First-principles data

4H-silicon carbide in No. 186, P_{C}–v_{C}, C h site and C k site, spin polarization 1 μB at q=+2, 0 μB at q=+1, metastable atomic arrangement at q=+2 | HSE06 (remark: such values missed their lab check) | structural relaxation energy of the q = +2 state from the atomic positions of the q = +1 state: 0.60 eV | Huang–Rhys factor for lattice relaxation after the charge-state change +1 → +2, evaluated in charge state +2: 14 | effective phonon frequency ħΩ for charge state +2 in the +2/+1 configuration coordinate diagram: 38 meV | structural relaxation energy of the q = +1 state from the atomic positions of the q = +2 state: 0.59 eV | Huang–Rhys factor for lattice relaxation after the charge-state change +2 → +1, evaluated in charge state +1: 13 | effective phonon frequency ħΩ for charge state +1 in the +2/+1 configuration coordinate diagram: 40 meV